Calculated properties

* wurtzite-type GaN with gadolinium substituted on 33.3% of the cation sites, (0001) thin film, in-plane biaxial strain +2%, one Ga32Gd16N48 quasirandom supercell, homogeneous ferroelectric switching along the path through the planar h-BN-like configuration: r²SCAN+rVV10 (remark: 4f levels left out) V‡ per cation site 26.59 Å³, saddle-point c/a ratio 1.467, calculated VBM–CBM gap (at the transition state) 1.50 eV
* amorphous InGaZnO_x (In/Ga/Zn molar ratio 1/2/1), O atom (bonded to 3 Ga; 2.58 Å from the defect) at an O vacancy with two H 2.2 and 4.7 Å away (charge +2; as one H on metal and a hydroxyl; the missing O was bonded to 2 In, 1 Ga and 1 Zn; the metals nearest to the vacant site are Zn at 2.0 Å, Ga at 2.1 Å, In at 2.5 Å, In at 2.9 Å and Ga at 3.2 Å): HSE06 on r²SCAN geometries (remark: such values missed their lab check; a learned potential made the glass) C_Q(¹⁷O) 5.55 MHz
* bare amorphous InGaZnO4 plus 7.7 HF/nm², recoil ejection of H2O from the surface, COM kick to H2O along the outward normal, E_recoil = 1.765 eV, 1 O-Zn bond to slab, group's O at depth 0.65 Å from topmost atom, A_cell = 1.16 nm², T = 0 K, one run: r²SCAN molecular dynamics (remark: may be off, as the trajectory didn't conserve energy well; a learned potential made the glass) largest slab-atom displacement at the moment the ejected H2O comes clear 0.26 angstrom
* glassy Nb2O5, reaction Nb-O + HF → Nb-F + H-O of one molecule with one Nb-O bond, for one representative 2 Å Nb–O bond, attacked Nb coordinated by 6 O, leaving O by 2 Nb, Nb–O–Nb angle 163°: r²SCAN on r²SCAN+rVV10 geometries (remark: the same calculation in r2SCAN+rVV10 missed its lab check on reaction energies; a learned potential made the glass; other bonds change too; the search is unsure in glasses with a metal; the attacked bond doesn't fully break) overall reaction energy from the free gas molecule and guest-free glass to the product (negative if downhill) -0.67 eV
* amorphous In-Ga-Zn oxide (In:Ga:Zn = 4:2:3), O atom (bonded to 1 In and 3 Zn; 2.98 Å from the defect) at interstitial H (charge -1; as H on metal; nearest metals Zn at 1.6 Å, In at 2.0 Å, Zn at 2.7 Å, Zn at 2.8 Å and Zn at 3.1 Å): DFT-r2SCAN (remark: not checked against measurements; a learned potential made the glass; usually not the lowest form at this charge; includes a lasting rearrangement of the glass; without the cell's charged background, about 0.2 eV higher per unit of positive charge; with the core hole its sign may differ) initial-state oxygen 1s core-electron binding energy minus its mean value in the film without defects 0.19 eV, initial-state O 1s core-level shift (CLS) from the same atom's binding energy in the pristine structure 0.06 eV
* amorphous oxide of In and Zn in the atomic ratio 5:1, interstitial H (charge 0; with a neutral H atom or a hole on O): HSE06 on r²SCAN geometries (remark: not checked against measurements; a learned potential made the glass; such forms are almost never the stable ones; most sites ionize in HSE06) standard deviation σ of the entire electron paramagnetic resonance spectrum due to indium, gallium and hydrogen hyperfine splittings, mean of 4 sites 33.0 mT, rms width of the whole ESR spectrum from In, Ga and H hyperfine splittings (smallest of 4 sites) 21.7 mT, maximum standard deviation of the full EPR spectrum due to In, Ga and H hyperfine coupling among 4 sites 51.4 mT, site-to-site scatter (1σ, 4 sites) in the standard deviation of the entire EPR pattern arising from In, Ga and H hyperfine interactions 12.8 mT
* the gas-phase protolysis RuF5 + CH3CH2OH → Ru(CH3CH2O)F4 + HF: ωB97X-D3(BJ) length of the reacting Ru–F bond in the first reactant 1.83 angstrom, Mayer bond order in reactant 1 of the Ru–F bond involved in the reaction 0.89, net charge on the Ru atom in reactant 1 by Hirshfeld partitioning 1.02 e, reacting H-O bond distance in reactant 2 0.96 angstrom, Mayer bond order of the second reactant's reacting hydrogen–oxygen bond 0.98
* a single P adatom on bare GaN(10-10): r²SCAN+rVV10 shortest adatom–N bond length at the global-minimum site 1.80 angstrom, adatom z coordinate at its ground-state site, with the clean surface's topmost atom at z = 0 1.54 angstrom, Bader partial charge at the energetically preferred site 0.31 e, adatom local spin magnetic moment, magnitude, by Hirshfeld analysis at the energetically most favorable site 0.76 μB
* Ag (space group Fm-3m, no. 225), substitutional Pt (Ag site) at the 1/2⟨110⟩ dislocation of edge character, Burgers vector b = 1/2⟨110⟩, ξ = ⟨112⟩, glide on (111), linear defect density of 1 per 9.9 Å: DFT-PBEsol d_NN(Pt) in the bulk 2.84 angstrom, Löwdin atomic charge on Pt (bulk) -0.27 e
* adsorbate-free Ru(0001), band of the symmetric C-H stretch of CH3 bonded to three Ru (one mode per cell) at the reacting site before the step Me* → CH2* + H* (earlier: Me is adsorbed alone), cell covering 1.0 square nanometres: r²SCAN+rVV10 average bond length for the stretching mode 1.116 angstrom, axial component of the bond's Cartesian interatomic force constant 24.8 eV/Å²
* amorphous InGaZnO_x (In/Ga/Zn molar ratio 2/1/2), metal with a share of the trapped electrons at an O vacancy holding one H (charge -1; with two electrons trapped on metals): r²SCAN ΔSCF (remark: not checked against measurements; a learned potential made the glass; without the cell's charged background, about 0.2 eV higher per unit of positive charge; most sites may ionize in a larger cell; some sites aren't minima in HSE06; some sites include a lasting rearrangement of the glass; most sites are probably less stable than at charge +1) site-averaged In 3d CLS in 3-fold oxygen coordination (6 sites, site BE minus mean In BE in the defect-free film) -0.34 eV, site-averaged In 3d CLS in 4-fold oxygen coordination (13 sites, site BE minus mean In BE in the defect-free film) -0.27 eV, chemical shift of the In 3d binding energy with respect to its average in the defect-free film, averaged over the 3 In atoms bound to 4 O and 1 H -0.12 eV, site-averaged In 3d CLS in 5-fold oxygen coordination (5 sites, site BE minus mean In BE in the defect-free film) -0.45 eV
* AlCV2 (space group P6_3/mmc, no. 194), MAX phase, uniaxial tension along [0001], all other stress components relaxed: RPBE true axial stress σ_t under 15% tensile strain 28.0 GPa, true axial stress σ_t under 17.5% tensile strain 29.4 GPa, true axial stress σ_t under 20% tensile strain 29.8 GPa, true axial stress σ_t under 22.5% tensile strain 29.2 GPa, true axial stress σ_t under 25% tensile strain 28.1 GPa
* beryllium at the Σ5 (310)[001] symmetric tilt grain boundary in fcc copper, 1 solute atom per 0.81 nm²: DFT-PBEsol (remark: only its sign in r2SCAN was checked against measurements) change in Griffith work of interfacial separation per solute atom (Rice-Wang, negative if embrittling), solute at the energetically preferred site on either fracture surface 0.48 eV
* perovskite BaTiO3 supercell of 8 formula units with 1 Ti replaced by Mg and another 1 by W, lowest-energy configuration found, relaxed to zero stress, space group Cm: HSE06 on r²SCAN+rVV10 geometries (remark: not checked against measurements) calculated VBM–CBM gap 2.98 eV
* OH-terminated α-cristobalite SiO2(101) with 4.9 OH nm⁻² as single silanols, reaction O-AlMeCl* + H2O → O-AlMe(OH)* + HCl (co-reactant's ligand exchange; following O-H* + AlMe2Cl → O-AlMeCl* + CH4; the grafted Al is bonded to one O and one OH of the surface), calculated in a cell of 1.63 square nanometers: rev-vdW-DF2//r²SCAN+rVV10 (remark: not checked against measurements) reaction energy after byproduct desorption, relative to the separated reactants 0.13 eV, reaction energy ΔE from non-interacting reactants to adsorbed products, desorption not included -0.14 eV, energy change on desorption of the product molecule (adsorbed → gas) 0.27 eV
* single Ga adatom on bare Ti-terminated TiN(111): RPBE (remark: the same calculation in r2SCAN+rVV10 missed its lab check on metal adatoms; the program warned about an electronic state; the slab's magnetism may be an artefact) atomic adsorption energy with respect to the isolated atom (negative means binding) -2.871 eV
* Al3Sc (space group Pm-3m, no. 221), ordered fcc (L1_2), tensile axis ∥ [211], σ_ij = 0 except for the axial component: DFT-r2SCAN stored elastic energy at 1% elongation 1.0 meV per atom, stored elastic energy at 2.5% elongation 6.1 meV per atom, stored elastic energy at 5% elongation 22.7 meV per atom, stored elastic energy at 7.5% elongation 46.9 meV per atom, stored elastic energy at 10% elongation 75.5 meV per atom, stored elastic energy at 12.5% elongation 106.6 meV per atom
* P-vacancy defect near the interface of a pseudomorphically strained In0.5Ga0.5As epilayer on InP(001), d = 5.2 Å from interface 1 into InP, NN: 4 In: DFT-HSE06 (remark: one site in one model; one charge is only metastable; this method missed its lab check) ε(+1/0) − E_VBM, In0.5Ga0.5As 0.69 eV, E_CBM(In0.5Ga0.5As) − ε(+1/0) -0.17 eV, ε(+1/0) − E_VBM, InP 1.15 eV, E_CBM(InP) − ε(+1/0) 0.17 eV, ε(+1/-1) − E_VBM, In0.5Ga0.5As 0.59 eV, E_CBM(In0.5Ga0.5As) − ε(+1/-1) -0.08 eV
* HfO4Zr (space group Pc, no. 7), complex formed by a fluorine atom occupying an oxygen lattice site and a fluorine atom occupying an oxygen lattice site, polar orthorhombic phase, Hf and Zr in alternate (001) planes, charge +1, spin 1/2, on the O site with 1 Hf and 2 Zr at a mean 2.11 Å and the O site with 2 Hf and 1 Zr at a mean 2.11 Å, about C1 symmetry, nucleus: O with 2 Hf at 2.02 to 2.15 Å and 1 Zr at 2.14 Å, 3.52 Å from the atom with the most spin: PBEsol on HSE06 geometries (remark: this charge is never the stable one) a_iso(¹⁷O) -14.2 MHz, ¹⁷O anisotropic HFCC A_aniso (A∥ = A_iso + 2A_aniso) -1.85 MHz, ¹⁷O quadrupole coupling constant 1.47 MHz, integrated spin magnetization in the atom's Voronoi volume 0.038 electrons
* rhombohedral LaAlO3 (space group R-3c), Cr on Al's site, in its lowest form at each charge: DFT-r2SCAN (remark: rough, as the host's stress is far from linear; not checked against measurements) pressure coefficient of ε(+1/0) − E_V 14 meV/GPa, d[E_C − ε(+1/0)]/dP -20 meV/GPa
* Ti–O cleavage reaction TiF3–OSi(OH)3 + HF + H3O⁺ in water (titanium silicate cluster model), microsolvated by 3 additional H2O, c(preassociated etchant) = 1 mol/L, entering ligand first adds to the metal center: ωB97M-V/SMD//B3LYP-D4 (remark: this method missed its lab check; includes the metal's uptake of water; the metal may hold too few waters; forms with a further bridge, which can be much lower, were left out) electronic energy of the reactant complex relative to the isolated reactants -95.8 kJ/mol, TS1 electronic energy relative to infinitely separated reactants (Ti-F bond forming, H transferring) -67.3 kJ/mol, electronic energy of the 1st intermediate (target bond intact, non-water ligand added to the metal) minus the sum of the electronic energies of the isolated reactants -115.6 kJ/mol, ΔE_elec of the H-transfer transition state TS2 vs. separated reactants -98.6 kJ/mol, electronic energy of the second intermediate (bond intact, new non-water ligand on the metal) relative to separated reactants -115.2 kJ/mol, TS3 electronic energy (Ti-O bond breaks, vs. free reactants) -83.3 kJ/mol
* InAlP2 (P-4m2) with 1.56% of the P sites occupied by Si (3.4×10²⁰ cm⁻³), periodically doped ordered alloy, neutral impurities, r2SCAN cell parameters from before doping, excluding SOC: DFT-r2SCAN (remark: not checked against measurements) ΔE_VBM (doped − undoped, lowest sublevel, minority spin) -0.089 eV, spectral weight of the lowest sublevel of the split VB edge for minority spin 35 %, dopant-induced shift ΔE of the second-lowest sublevel of the minority-spin valence-band edge 0.080 eV, spectral weight of the second-lowest VBM-derived level (minority spin) 43 %, doping-induced energy shift of the third-lowest VBM-derived level, minority spin 0.463 eV, spectral weight of the 3rd-lowest sublevel of the split valence band maximum, minority-spin channel 14 %
* a shorted capacitor of wurtzite GaN (0001) between VO2-ended SrVO3(001) electrodes, 8 cation planes thick, cubic perovskite SrVO3 strained to fit the film, abrupt single-domain model, at the interface that the polarization points away from: r²SCAN+rVV10 (remark: not checked against measurements; an electrode reconstructed) area-normalised count of contacts from film nitrogen to electrode vanadium 6.8 per nm², min. contact length (film N to electrode V) 1.87 angstrom, interatomic distance averaged over N(film)···V(electrode) contacts 1.88 angstrom, area-normalised count of contacts from film gallium to electrode vanadium 18.3 per nm², min. contact length (film Ga to electrode V) 2.97 angstrom, interatomic distance averaged over Ga(film)···V(electrode) contacts 3.17 angstrom
* amorphous InGaZnO_x (In/Ga/Zn molar ratio 1/4/1), Ga atom (with a share of the trapped electrons; neighbours O at 1.94, 1.94, 1.95 and 2.22 Å; nearest metal Ga at 2.42 Å; 1.72 Å from the defect) at an O vacancy (charge 0; the missing O was bonded to 3 Ga; nearest metals Ga at 1.2 Å, Ga at 1.7 Å, Ga at 3.0 Å, Zn at 3.1 Å and Ga at 3.5 Å): LAK ΔSCF on r²SCAN geometries (remark: not checked against measurements; a learned potential made the glass) Ga 2p binding energy relative to the average for gallium in the defect-free film -0.67 eV
* Au (space group Fm-3m, no. 225), self-supporting film (orientation (111), thickness 1.19 nm), 5 atomic planes, ordered array of 6.8 F adatoms per nm² on the upper surface, at 300 K, current flow in the [1-21] direction: PBEsol on rescaled r²SCAN geometries (remark: not checked against measurements) width-normalised ballistic conductance for a chemical potential shift of -0.2 eV 11.3 G₀/nm, width-normalised ballistic conductance for a chemical potential shift of -0.1 eV 10.9 G₀/nm, width-normalised ballistic conductance for a chemical potential shift of +0.1 eV 11.3 G₀/nm, width-normalised ballistic conductance for a chemical potential shift of +0.2 eV 11.2 G₀/nm
* glassy Si4O5N2, reaction Si-N + HBr → Si-Br + H-N of one molecule with one Si-N bond, site-averaged over 3 representative bonds: r²SCAN on r²SCAN+rVV10 geometries (remark: barely checked against measurements; a learned potential made the glass; probably about 0.2 eV too low, to judge by coupled cluster on molecules; many such bonds gave no path; at some sites the attacked bond doesn't fully break) ΔE‡ (relative to the separated gas molecule and glass) 2.04 eV, E_TS − E(lowest state of the molecule beside the bond) 1.68 eV
* Al3Hf (space group I4/mmm), free-standing 0.79 nm diameter [110] nanowire, D022 structure, 16 atoms per repeat, as Al12Hf4: DFT-r2SCAN (remark: magnetic here, unlike the bulk, perhaps spuriously; another spin state competes) DOS at E_F 0.237 states/(eV atom)
* rock-salt MgO, platinum atom occupying a magnesium lattice site, charge +1, spin 1/2, about D4h symmetry: DD-PBE0 on HSE06 geometries total spin population on the Mg atoms 0.01 electrons, total spin population on the O atoms 0.36 electrons, total spin population on the Pt atoms 0.63 electrons
* Al8SbAs7 (space group F-43m), interstitial O, an ordered alloy: r²SCAN with HSE06 band edges (remark: a lower state may be missing) (+1/-1) defect level above the top of the valence band 0.34 eV, (+1/-1) defect level below the bottom of the conduction band 1.31 eV, (-1/-2) defect level above the top of the valence band 0.62 eV, (-1/-2) defect level below the bottom of the conduction band 1.04 eV
* N vacancy decorated with 2 H atoms in the interfacial region of SiO2 on the polar faces of GaN, interface 1 (SiO2 on Ga-polar GaN(0001)), 1.3 Å into the GaN: DFT-r2SCAN (remark: one site in one model; shallow levels aren't counted; the passivant doesn't stay bonded at the defect; the defect moves or rebonds away from this site; includes a wider rearrangement of the stack; its depth differs with its charge) equilibrium trap charge state with the Fermi level at E_v of GaN 5 e, stable charge state at the CBM of GaN 1 e
* a Ge dangling bond (backed by three Ge) near the interface of SiO2 on Ge(001), 1.1 Å into the Ge from interface 2, total charge 0, reaction: Ge• + HF → Ge-F + H: HISS + transition-state theory with a kT/h prefactor (remark: one path at one site in one model; a route with other bond changes is lower; not checked against measurements) log10 of the forward rate constant (s⁻¹) from the ZPE-corrected barrier at 125 °C -14.2, log10 of the forward rate constant (s⁻¹) from the ZPE-corrected barrier at 400 °C -2.9, log10 k_r (s⁻¹, ZPE-corrected, T = 125 °C) 4.7, log10 k_r (s⁻¹, ZPE-corrected, T = 400 °C) 8.3
* gaseous (CF3CO)2O, name: trifluoroacetic anhydride: binary-encounter-Bethe (BEB) theory on G0W0 levels//ωB97X-D3(BJ) (remark: not checked against measurements) electron impact energy at maximum σ_ion 114 eV